Calculated properties

Within DFT-HSE06, iridium-site rhodium (Rh_Ir) in Ir1 Si2 Y2 (space group C2/m) (1 in 6) is found to have a density of states within about 0.4 eV of the Fermi energy of 0.467 states/eV per atom.
A neutral Fe vacancy in Ba3ScFe2O9 (space group P-3m1) (30-atom cell) was studied in DFT-PBEsol, where its density of states within about 0.4 eV of the Fermi energy equals 0.475 states/eV per atom, its spin polarization near EF equals -36.03 %, its net μ_spin per cell equals 11.99 Bohr magnetons and its largest single-site spin moment (m_max) equals 2.119 Bohr magnetons.
Ni substituting for Co (next to 12 Co) in Co3Zn (space group P-6m2) (16.7% Ni) was studied in MS-PBEl, where its density of states within about 0.4 eV of the Fermi energy equals 0.739 states/eV per atom, its spin polarization near EF equals -52.51 %, its net μ_spin per cell equals 9.059 Bohr magnetons and its largest single-site spin moment (m_max) equals 1.871 Bohr magnetons.
Arsenic-site bismuth (Bi_As) in As1 Fe2 Ni9 (space group P4/mmm) (1 in 4) was studied in DFT-r2SCAN, where its density of states within about 0.4 eV of the Fermi energy equals 0.649 states/eV per atom, its spin polarization near EF equals -48.95 %, its net μ_spin per cell equals 47.14 Bohr magnetons and its largest single-site spin moment (m_max) equals 3.264 Bohr magnetons.
A neutral palladium vacancy (V_Pd) (site 2 of 4) in Pd9 Ti1 Y2 (space group P4/mmm) (24-atom cell) was studied in DFT-PBEsol, where its density of states within about 0.4 eV of the Fermi energy equals 0.469 states/eV per atom.
A neutral rhodium antisite on the yttrium site (Rh_Y) in Rh2 Sn1 Y1 (space group P6₃/mmc) (32-atom cell) was studied in HISS, where its density of states within about 0.4 eV of the Fermi energy equals 0.449 states/eV per atom.
Pt substituting for V in B2 VRu (space group Pm-3m) (1 in 16) was studied in r2SCAN-L, where its density of states within about 0.4 eV of the Fermi energy equals 1.232 states/eV per atom.
Antimony-site arsenic (As_Sb) (site 1 of 2) in Bi1 Sb5 Sc8 (space group I-4) (1 in 10) was studied in TM, where its density of states within about 0.4 eV of the Fermi energy equals 0.947 states/eV per atom.
Within DFT-r2SCAN, copper-site zinc (Zn_Cu) in Cu1 Mg1 Pd2 (space group C2/m) (1 in 8) (remark: doubtful: the cells may differ in a second way, such as a distortion that only some of them made, so their differences needn't come from the stated change) is found to have a density of states within about 0.4 eV of the Fermi energy of 0.232 states/eV per atom.
Within SCAN+rVV10, a neutral yttrium vacancy (V_Y) in As1 Pt5 Y1 (space group P4/mmm) (28-atom cell) is found to have a density of states within about 0.4 eV of the Fermi energy of 0.383 states/eV per atom.
A neutral rhodium antisite on the magnesium site (Rh_Mg) (13-fold site) in Ag1 Mg6 Rh1 (space group I4/mmm) (72-atom cell) was studied in r2SCAN+D3(BJ), where its density of states within about 0.4 eV of the Fermi energy equals 0.357 states/eV per atom.
W substituting for Nb in 2H-NbSe2 (space group P63/mmc) (1 in 8) was studied in DFT-PBEsol, where its density of states within about 0.4 eV of the Fermi energy equals 0.652 states/eV per atom.
Within DFT-r2SCAN, gallium-site lithium (Li_Ga) in Ca3 Ga1 Mg2 (space group C2/m) (1 in 6) is found to have a density of states within about 0.4 eV of the Fermi energy of 0.668 states/eV per atom.
Silver-site gold (Au_Ag) (site 5 of 5) in Ag5 Co4 Cu3 (space group P3m1) (5% Au) was studied in TASK, where its density of states within about 0.4 eV of the Fermi energy equals 0.575 states/eV per atom, its spin polarization near EF equals -55.20 %, its net μ_spin per cell equals 31.27 Bohr magnetons and its largest single-site spin moment (m_max) equals 2.065 Bohr magnetons.
B6 Ca1 Cr1 V1 (space group Imm2) was studied in r2SCAN+rVV10, where its density of states within about 0.4 eV of the Fermi energy equals 0.361 states/eV per atom and its ΔE_mix vs. Immm CaCr₂B₆ and Immm CaV₂B₆ equals 3.083 meV/atom.
Within DFT-r2SCAN, Co1 Ni1 Ti1 Zn1 (space group F-43m) is found to have a density of states within about 0.4 eV of the Fermi energy of 0.729 states/eV per atom.
Within rev-vdW-DF2, a neutral gold vacancy (V_Au) (5-fold site) in Au3 Ba2 Ga4 In1 (space group P-4m2) (30-atom cell) is found to have a density of states within about 0.4 eV of the Fermi energy of 0.511 states/eV per atom.
Within AM05, Ag6 Al1 Au2 (space group Immm) is found to have a density of states within about 0.4 eV of the Fermi energy of 0.285 states/eV per atom.
A neutral aluminum vacancy (V_Al) (site 1 of 2) in Al1 N2 W1 (space group P3m1) (32-atom cell) was studied in r2SCAN+SOC, where its density of states within about 0.4 eV of the Fermi energy equals 0.263 states/eV per atom.
Within SOGGA, a neutral hafnium vacancy (V_Hf) (site 4 of 4) in C1 Hf4 N5 Ti2 (space group P3m1) (48-atom cell) is found to have a density of states within about 0.4 eV of the Fermi energy of 0.287 states/eV per atom.
Cu2ZnAlSe4 (space group I-42m) was studied in SCAN+rVV10, where its density of states within about 0.4 eV of the Fermi energy equals 0.494 states/eV per atom.
SrMg2PtIn (space group I4mm) was studied in WC, where its density of states within about 0.4 eV of the Fermi energy equals 0.526 states/eV per atom.
Within DFT-PBEsol, a neutral Ni vacancy (site 1 of 5) in TaNi14Ga (space group P4/mmm) (32-atom cell) is found to have a density of states within about 0.4 eV of the Fermi energy of 1.264 states/eV per atom, a spin polarization near EF of -39.24 %, a net μ_spin per cell of 9.502 Bohr magnetons and a largest single-site spin moment (m_max) of 0.767 Bohr magnetons.
A neutral interstitial oxygen atom (Oᵢ) in Hf7 N6 Zr1 (space group Pm) (28-atom cell) was studied in r2SCAN-L, where its density of states within about 0.4 eV of the Fermi energy equals 0.330 states/eV per atom.